DFT results

According to hybrid DFT (HSE06), polar orthorhombic (Pca21) ZrO$_2$ (stress-free, single domain, axis 1 the long one and 3 along the polarization as counted from fluorite) (remark: not checked against measurements) has an e33 of -1.41 C/m², an e31 of -2.01 C/m², an e32 of -1.81 C/m², an e15 of -0.32 C/m² and an e24 of 0.65 C/m².
At the r2SCAN+rVV10 level, wurtzite GaN with La on 16.7% of the cation sites ((0001) film at -2% biaxial strain, one quasi-random Ga40La8N48 cell, single domain) (remark: not checked against measurements) shows an e33 of 0.64 C/m², an e31 of -0.67 C/m², an e15 of -0.60 C/m² and a clamped-film piezoelectric coefficient e$_{31}$,f of -0.91 C/m².
According to DFT (LDA), Al$_{0.75}$Sc$_{0.25}$N (wurtzite), Mg content 4.17% and Zr content 4.17% of cation sites (single-domain, fully relaxed Al$_{32}$Sc$_{12}$Zr$_2$Mg$_2$N$_{48}$ supercell, one special quasi-random structure) (remark: not checked against measurements) has an e33 of 2.72 C/m², an e31 of -0.80 C/m², an e15 of -0.30 C/m² and a clamped-film piezoelectric coefficient e$_{31}$,f of -2.66 C/m².
According to DFT (PBEsol), the polar Pca2₁ phase of ZrO$_2$ with 9.38 cat.% Ni and compensating vacancies on 4.69% of O sites (fully relaxed, one Zr$_{29}$Ni$_3$O$_{61}$ special quasirandom structure (SQS), single-domain, x_1 along the long axis and x_3 along P, with P referenced to fluorite) (remark: not checked against measurements) has an e33 of -0.54 C/m², an e31 of 0.62 C/m², an e32 of -1.16 C/m², an e15 of 0.25 C/m² and an e24 of 0.92 C/m².
At the DFT (r2SCAN) level, cation-codoped polar orthorhombic HfO$_2$ containing In (6.25% of cation sites) and Nb (6.25% of cation sites) (fully relaxed, one Hf$_{28}$In$_2$Nb$_2$O$_{64}$ special quasirandom structure (SQS), single-domain, x_1 along the long axis and x_3 along P, with P referenced to fluorite) (remark: not checked against measurements) shows an e33 of -1.34 C/m², an e31 of -2.23 C/m², an e32 of -1.53 C/m², an e15 of -0.34 C/m² and an e24 of 0.65 C/m².
At the DFT (PBEsol) level, the polar Pca2₁ phase of Hf$_{0.5}$Zr$_{0.5}$O$_2$ with 6.25 cat.% Al and compensating vacancies on 1.56% of O sites (biaxially strained (-2%) (001) film, one Hf$_{15}$Zr$_{15}$Al$_2$O$_{63}$ special quasi-random supercell, monodomain state, direction 1 the long axis and direction 3 the polar axis, with P measured from fluorite) (remark: not checked against measurements) shows an e33 of -0.46 C/m², an e31 of -0.49 C/m², an e32 of -1.42 C/m², an e15 of 0.01 C/m² and an e24 of 1.04 C/m².
According to r2SCAN+rVV10, La-doped wurtzite Al$_{0.67}$Sc$_{0.33}$N with La on 8.33% of cation sites ((0001) monodomain film, in-plane biaxial strain +2%, a single quasi-random Al$_{28}$Sc$_{16}$La$_4$N$_{48}$ configuration) (remark: not checked against measurements) has an e33 of 2.94 C/m², an e31 of -0.62 C/m², an e15 of -0.30 C/m² and a clamped-film piezoelectric coefficient e$_{31}$,f of -2.63 C/m².
At the r2SCAN+rVV10 level, polar orthorhombic (Pca21) ZrO2 with Si on 6.25% of the cation sites ((001) film at -2% biaxial strain, one quasi-random Zr30Si2O64 cell, single domain, axis 1 the long one and 3 along the polarization as counted from fluorite) (remark: not checked against measurements; functionals disagree widely) shows an e33 of -1.16 C/m².
At the r2SCAN+rVV10 level, wurtzite GaN with In on 16.7% of the cation sites ((0001) film at -2% biaxial strain, one quasi-random Ga40In8N48 cell, single domain) (remark: not checked against measurements) shows an e33 of 0.66 C/m², an e31 of -0.67 C/m², an e15 of -0.45 C/m² and a clamped-film piezoelectric coefficient e$_{31}$,f of -0.85 C/m².
At the DFT (PBEsol) level, GaN (wurtzite), Zn content 16.7% and Ti content 16.7% of cation sites ((0001) monodomain film, in-plane biaxial strain 0%, a single quasi-random Ga$_{32}$Zn$_8$Ti$_8$N$_{48}$ configuration) (remark: not checked against measurements) shows an e33 of 0.96 C/m², an e31 of -0.42 C/m², an e15 of -0.22 C/m² and a clamped-film piezoelectric coefficient e$_{31}$,f of -0.77 C/m².
According to DFT (LDA), the polar Pca2₁ phase of HfO$_2$ with 6.25 cat.% Sr and compensating vacancies on 3.12% of O sites (biaxially strained (+2%) (001) film, one Hf$_{30}$Sr$_2$O$_{62}$ special quasi-random supercell, monodomain state, direction 1 the long axis and direction 3 the polar axis, with P measured from fluorite) (remark: not checked against measurements) has an e33 of -1.93 C/m², an e31 of -2.01 C/m², an e32 of -1.77 C/m², an e15 of -0.48 C/m² and an e24 of 0.38 C/m².
According to DFT (PBEsol), wurtzite Al$_{0.75}$Sc$_{0.25}$N with substitutional Mg (2.08% of cations) and substitutional O (2.08% of anions) (single-domain, fully relaxed Al$_{35}$Sc$_{12}$MgN$_{47}$O supercell, one special quasi-random structure) (remark: not checked against measurements) has an e33 of 2.42 C/m², an e31 of -0.76 C/m², an e15 of -0.29 C/m² and a clamped-film piezoelectric coefficient e$_{31}$,f of -2.18 C/m².
At the r2SCAN+rVV10 level, wz-AlN containing Mg and Zr at overall cation-site fractions of 25% and 25%, with the dopants filling consecutive (0001) cation layers in turn (fully relaxed Al$_{24}$Mg$_{12}$Zr$_{12}$N$_{48}$ supercell, single-domain) (remark: not checked against measurements) shows an e33 of 1.54 C/m², an e31 of -0.51 C/m², an e15 of -0.46 C/m² and a clamped-film piezoelectric coefficient e$_{31}$,f of -1.29 C/m².
At the DFT (r2SCAN) level, polar orthorhombic (Pca21) ZrO2 with Y on 6.25% of the cation sites, Si on 3.12% of the cation sites and compensating vacancies on 1.56% of the O sites (stress-free, one quasi-random Zr29Y2SiO63 cell, single domain, axis 1 the long one and 3 along the polarization as counted from fluorite) (remark: not checked against measurements; functionals disagree widely) shows an e33 of -0.58 C/m².
At the DFT (PBEsol) level, wurtzite AlN with Li on 8.33% of the cation sites and P on 8.33% of the cation sites (stress-free, one quasi-random Al40Li4P4N48 cell, single domain) (remark: not checked against measurements) shows an e33 of 1.41 C/m², an e31 of -0.58 C/m², an e15 of -0.31 C/m² and a clamped-film piezoelectric coefficient e$_{31}$,f of -1.10 C/m².
According to DFT (LDA), polar orthorhombic (Pca21) HfO2 with Ta on 12.5% of the cation sites and N on 6.25% of the anion sites (stress-free, one quasi-random Hf28Ta4O60N4 cell, single domain, axis 1 the long one and 3 along the polarization as counted from fluorite) (remark: not checked against measurements) has an e33 of -1.25 C/m², an e31 of -1.41 C/m², an e32 of -1.36 C/m², an e15 of -0.24 C/m² and an e24 of 0.74 C/m².
According to DFT (PBEsol), the polar Pca2₁ phase of HfO$_2$ with 6.25 cat.% Y and compensating vacancies on 1.56% of O sites (biaxially strained (+3%) (111) film, one Hf$_{30}$Y$_2$O$_{63}$ special quasi-random supercell, monodomain state, direction 1 the long axis and direction 3 the polar axis, with P measured from fluorite) (remark: not checked against measurements; functionals disagree widely) has an e33 of -2.08 C/m².
According to DFT (r2SCAN), wurtzite Al0.75Sc0.25N with Mg on 18.8% of the cation sites and compensating vacancies on 6.25% of the N sites (stress-free, one quasi-random Al27Sc12Mg9N45 cell, single domain) (remark: not checked against measurements) has an e33 of 3.25 C/m², an e31 of -0.68 C/m², an e15 of -0.19 C/m² and a clamped-film piezoelectric coefficient e$_{31}$,f of -4.21 C/m².
According to r2SCAN+rVV10, cation-codoped polar orthorhombic HfO$_2$ containing Al (6.25% of cation sites) and Nb (6.25% of cation sites) (biaxially strained (-2%) (001) film, one Hf$_{28}$Al$_2$Nb$_2$O$_{64}$ special quasi-random supercell, monodomain state, direction 1 the long axis and direction 3 the polar axis, with P measured from fluorite) (remark: not checked against measurements) has an e33 of -0.79 C/m², an e31 of -1.30 C/m², an e32 of -1.59 C/m², an e15 of -0.19 C/m² and an e24 of 0.66 C/m².
According to hybrid DFT (HSE06), AlN (wurtzite), Ga content 8.33% and Lu content 8.33% of cation sites (single-domain, fully relaxed Al$_{40}$Ga$_4$Lu$_4$N$_{48}$ supercell, one special quasi-random structure) (remark: not checked against measurements) has an e33 of 1.57 C/m², an e31 of -0.59 C/m², an e15 of -0.33 C/m² and a clamped-film piezoelectric coefficient e$_{31}$,f of -1.14 C/m².
At the r2SCAN+rVV10 level, Sc-doped wurtzite AlN with Sc on 27.1% of cation sites ((0001) monodomain film, in-plane biaxial strain 0%, a single quasi-random Al$_{35}$Sc$_{13}$N$_{48}$ configuration) (remark: not checked against measurements) shows an e33 of 2.24 C/m², an e31 of -0.72 C/m², an e15 of -0.26 C/m² and a clamped-film piezoelectric coefficient e$_{31}$,f of -1.94 C/m².
At the hybrid DFT (HSE06) level, cation–anion codoped Pca2₁ ZrO$_2$ (Sc on 6.25% of cation sites, F on 3.12% of anion sites) (fully relaxed, one Zr$_{30}$Sc$_2$O$_{62}$F$_2$ special quasirandom structure (SQS), single-domain, x_1 along the long axis and x_3 along P, with P referenced to fluorite) (remark: not checked against measurements) shows an e33 of -1.29 C/m², an e31 of -1.98 C/m², an e32 of -1.73 C/m², an e15 of -0.35 C/m² and an e24 of 0.57 C/m².
According to hybrid DFT (HSE06), Pca2_1 HfO$_2$:(La,Gd) with 6.25% La and 6.25% Gd on the cation sublattice and 3.12% charge-compensating V_O on the O sublattice (fully relaxed, one Hf$_{28}$La$_2$Gd$_2$O$_{62}$ special quasirandom structure (SQS), single-domain, x_1 along the long axis and x_3 along P, with P referenced to fluorite) (remark: not checked against measurements; the polar phase is strongly distorted) has an e33 of -0.66 C/m², an e31 of -0.45 C/m², an e32 of -0.85 C/m², an e15 of 0.02 C/m² and an e24 of 0.73 C/m².
According to DFT (r2SCAN), B-doped wurtzite GaN with B on 16.7% of cation sites ((0001) monodomain film, in-plane biaxial strain -2%, a single quasi-random Ga$_{40}$B$_8$N$_{48}$ configuration) (remark: not checked against measurements) has an e33 of -0.17 C/m², an e31 of -0.57 C/m², an e15 of -0.34 C/m² and a clamped-film piezoelectric coefficient e$_{31}$,f of -0.53 C/m².
According to hybrid DFT (HSE06), cation-codoped polar orthorhombic ZrO$_2$ containing In (6.25% of cation sites) and Nb (6.25% of cation sites) (fully relaxed, one Zr$_{28}$In$_2$Nb$_2$O$_{64}$ special quasirandom structure (SQS), single-domain, x_1 along the long axis and x_3 along P, with P referenced to fluorite) (remark: not checked against measurements) has an e33 of -1.54 C/m², an e31 of -2.63 C/m², an e32 of -1.91 C/m², an e15 of -0.39 C/m² and an e24 of 0.66 C/m².
At the DFT (LDA) level, wurtzite GaN with Li on 12.5% of the cation sites and Ti on 25% of the cation sites (stress-free, one quasi-random Ga30Ti12Li6N48 cell, single domain) (remark: not checked against measurements; functionals disagree widely) shows an e33 of 1.52 C/m².
According to DFT (r2SCAN), Yb-doped wurtzite AlN with Yb on 33.3% of cation sites (single-domain, fully relaxed Al$_{32}$Yb$_{16}$N$_{48}$ supercell, one special quasi-random structure) (remark: not checked against measurements) has an e33 of 2.12 C/m², an e31 of -0.73 C/m², an e15 of -0.32 C/m² and a clamped-film piezoelectric coefficient e$_{31}$,f of -1.89 C/m².
At the DFT (PBEsol) level, polar orthorhombic (Pca21) ZrO2 with Ti on 6.25% of the cation sites ((001) film at +2% biaxial strain, one quasi-random Zr30Ti2O64 cell, single domain, axis 1 the long one and 3 along the polarization as counted from fluorite) (remark: not checked against measurements) shows an e33 of -2.18 C/m², an e31 of -3.34 C/m², an e32 of -2.30 C/m², an e15 of -0.66 C/m² and an e24 of 0.68 C/m².
At the DFT (r2SCAN) level, polar orthorhombic (Pca21) Hf0.5Zr0.5O2 with Ga on 6.25% of the cation sites, Sc on 6.25% of the cation sites and compensating vacancies on 3.12% of the O sites (stress-free, one quasi-random Hf14Zr14Ga2Sc2O62 cell, single domain, axis 1 the long one and 3 along the polarization as counted from fluorite) (remark: not checked against measurements; a more distorted form of the stress-free polar phase is lower) shows an e33 of -1.49 C/m², an e31 of -1.90 C/m², an e32 of -1.56 C/m², an e15 of -0.24 C/m² and an e24 of 0.55 C/m².
According to DFT (LDA), polar orthorhombic (Pca2_1) Hf$_{0.5}$Zr$_{0.5}$O$_2$, Si on 6.25% of cation sites, uncompensated O vacancies on 1.56% of O sites (fully relaxed, one Hf$_{15}$Zr$_{15}$Si$_2$O$_{63}$ special quasirandom structure (SQS), single-domain, x_1 along the long axis and x_3 along P, with P referenced to fluorite) (remark: not checked against measurements) has an e33 of -1.43 C/m², an e31 of -1.02 C/m², an e32 of -1.28 C/m², an e15 of -0.16 C/m² and an e24 of 0.87 C/m².
According to DFT (r2SCAN), polar orthorhombic (Pca21) HfO2 with Sc on 6.25% of the cation sites and compensating vacancies on 1.56% of the O sites ((111) film at +2% biaxial strain, one quasi-random Hf30Sc2O63 cell, single domain, axis 1 the long one and 3 along the polarization as counted from fluorite) (remark: not checked against measurements) has an e33 of -1.35 C/m², an e31 of -3.00 C/m², an e32 of -1.77 C/m², an e15 of -0.50 C/m² and an e24 of 0.59 C/m².
At the DFT (PBEsol) level, wurtzite AlN with B on 4.17% of the cation sites and Y on 4.17% of the cation sites (stress-free, one quasi-random Al44B2Y2N48 cell, single domain) (remark: not checked against measurements) shows an e33 of 1.62 C/m², an e31 of -0.63 C/m², an e15 of -0.36 C/m² and a clamped-film piezoelectric coefficient e$_{31}$,f of -1.18 C/m².